crystal	space group	case	functional	remark	result
TaAgCu4	F-43m	constrained to the TaRhCu4 lattice	r2SCAN meta-GGA	-	average nearest-neighbor distance ⟨dNN⟩ 2.508 Å; ⟨d⟩ from the Ag site to its 16 NNs 2.811 Å
chalcopyrite CuBS2	-	+1.6% (100) biaxial strain, out-of-plane dimension fixed	HSE06 hybrid DFT	-	average nearest-neighbor distance ⟨dNN⟩ 2.045 Å; min. S–1NN distance 1.953 Å; longest S–neighbour distance in the first coordination sphere 1.959 Å
B6As5Sb	Pm	-3% (100) biaxial strain, out-of-plane dimension fixed	HSE06 hybrid DFT	-	average nearest-neighbor distance ⟨dNN⟩ 2.027 Å; min. As–1NN distance 2.004 Å; longest As–neighbour distance in the first coordination sphere 2.094 Å
In2Al4P3Bi3	P3m1	constrained to the In2Al4P3Sb3 lattice	r2SCAN meta-GGA	-	average nearest-neighbor distance ⟨dNN⟩ 2.492 Å; ⟨d⟩ from the Bi site to its 4 NNs 2.709 Å
Ni2SSe	P-4m2	constrained to the Pt2SSe lattice	r2SCAN meta-GGA	-	average nearest-neighbor distance ⟨dNN⟩ 2.353 Å; ⟨d⟩ from the Ni site to its 4 NNs 2.382 Å
MoTaS4	P-6m2	-1.5% [0001] uniaxial strain, lateral dimensions fixed	r2SCAN+rVV10	-	average nearest-neighbor distance ⟨dNN⟩ 2.436 Å; min. Mo–1NN distance 2.421 Å; longest Mo–neighbour distance in the first coordination sphere 2.421 Å
HfZrCSi	R3m	constrained to the HfTaCSi lattice	r2SCAN meta-GGA	-	average nearest-neighbor distance ⟨dNN⟩ 2.365 Å; ⟨d⟩ from the Zr site to its 3 NNs 2.275 Å
BaSeP2O8	C2/m	-4.5% (001) biaxial strain, out-of-plane dimension fixed	HSE06 hybrid DFT	-	average nearest-neighbor distance ⟨dNN⟩ 1.650 Å; min. P–1NN distance 1.501 Å; longest P–neighbour distance in the first coordination sphere 1.539 Å
IrNiCu3Al5	Cm	+1.5% shear strain between [100] and [010]	r2SCAN meta-GGA	-	average nearest-neighbor distance ⟨dNN⟩ 2.451 Å; min. Al–1NN distance 2.428 Å; longest Al–neighbour distance in the first coordination sphere 2.960 Å
In4Pb3	R-3m	constrained to the In4Sn3 lattice	r2SCAN meta-GGA	-	average nearest-neighbor distance ⟨dNN⟩ 3.013 Å; ⟨d⟩ from the Pb site to its 6 NNs 3.114 Å
AgH2OCl	Pmma	+2% biaxial strain in the (001) plane, other dimensions held	r2SCAN meta-GGA	-	average nearest-neighbor distance ⟨dNN⟩ 1.545 Å; min. Cl–1NN distance 2.284 Å; longest Cl–neighbour distance in the first coordination sphere 2.284 Å
Sc3As2Se	P63/mmc	+3% uniaxial strain along [0001], other dimensions held	r2SCAN meta-GGA	-	average nearest-neighbor distance ⟨dNN⟩ 2.731 Å; min. Se–1NN distance 2.873 Å; longest Se–neighbour distance in the first coordination sphere 2.873 Å
LaCoAlGa	Cmc21	-	DFT (PBEsol)	doubtful	average nearest-neighbor distance ⟨dNN⟩ 2.481 Å; unit-cell parameter b 9.797 Å
GeSi3	P-4m2	constrained to the SnSi3 lattice	r2SCAN meta-GGA	-	average nearest-neighbor distance ⟨dNN⟩ 2.468 Å; ⟨d⟩ from the Ge site to its 4 NNs 2.495 Å
RaNiCl6	R-3m	constrained to the RaPdCl6 lattice	r2SCAN meta-GGA	-	average nearest-neighbor distance ⟨dNN⟩ 2.376 Å; ⟨d⟩ from the Ni site to its 6 NNs 2.242 Å
Bi3SbTe6	R3m	constrained to the Bi3AsTe6 lattice	r2SCAN+rVV10	-	average nearest-neighbor distance ⟨dNN⟩ 3.065 Å; ⟨d⟩ from the Sb site to its 6 NNs 3.079 Å
SrGa2AsPO7	R3	constrained to the CaGa2AsPO7 lattice	HSE06 hybrid DFT	-	average nearest-neighbor distance ⟨dNN⟩ 1.773 Å; ⟨d⟩ from the Sr site to its 6 NNs 2.532 Å
Al2TeS4	C2/m	under +3% shear between [010] and [100]	HSE06+D3	-	average nearest-neighbor distance ⟨dNN⟩ 2.294 Å; min. Al–1NN distance 2.194 Å; longest Al–neighbour distance in the first coordination sphere 2.308 Å
In3Al3As2Sb4	P3m1	constrained to the Ga3Al3As2Sb4 lattice	r2SCAN meta-GGA	-	average nearest-neighbor distance ⟨dNN⟩ 2.551 Å; ⟨d⟩ from the In site to its 4 NNs 2.635 Å
HfSTe	Aem2	under +6.75% shear between [001] and [010]	r2SCAN+D3(BJ)	-	average nearest-neighbor distance ⟨dNN⟩ 2.628 Å; min. Hf–1NN distance 2.517 Å; longest Hf–neighbour distance in the first coordination sphere 2.561 Å
PtPd2Al	Fmmm	+2% [100] uniaxial strain, lateral dimensions fixed	r2SCAN meta-GGA	-	average nearest-neighbor distance ⟨dNN⟩ 2.574 Å; min. Pd–1NN distance 2.530 Å; longest Pd–neighbour distance in the first coordination sphere 3.075 Å
C4H10N4O2	P21/c	+1.8% shear strain between [010] and [001]	HSE06+D3	-	average nearest-neighbor distance ⟨dNN⟩ 1.085 Å; min. H–1NN distance 0.991 Å; longest H–neighbour distance in the first coordination sphere 1.094 Å
La4Ni4Ge2AsP	Imm2	+2.4% [010] uniaxial strain, lateral dimensions fixed	r2SCAN meta-GGA	-	average nearest-neighbor distance ⟨dNN⟩ 2.614 Å; min. P–1NN distance 2.291 Å; longest P–neighbour distance in the first coordination sphere 2.328 Å
MoPt2Se5Te	Cm	+1.5% [010] uniaxial strain, lateral dimensions fixed	r2SCAN+rVV10	-	average nearest-neighbor distance ⟨dNN⟩ 2.485 Å; min. Mo–1NN distance 2.385 Å; longest Mo–neighbour distance in the first coordination sphere 3.084 Å